Calculated properties

## Lu2AsPO8 (I-4m2), -0.8% biaxial strain in the (100) plane
DFT (PBEsol) results
unit-cell parameter c: 6.005 Å
crystal density: 6.921 g/cm^3
average nearest-neighbor distance ⟨d_NN⟩: 1.720 Å
minimum distance from Lu to its nearest neighbors: 2.161 Å
distance from Lu to its farthest first-shell neighbor: 2.365 Å
ε_⊥ (normal to the (100) plane): 0.430 %

## scheelite-type HfGeO₄, -1% uniaxial strain along [100]
DFT (PBE) results
unit-cell parameter c: 10.62 Å
crystal density: 8.300 g/cm^3
average nearest-neighbor distance ⟨d_NN⟩: 1.848 Å
minimum distance from Ge to its nearest neighbors: 1.791 Å
distance from Ge to its farthest first-shell neighbor: 1.794 Å
mean lateral strain ε_lat: 0.312 %
expt.: unstrained HfGeO4 (scheelite, I41/a): c = 10.5 Å (X-ray diffraction)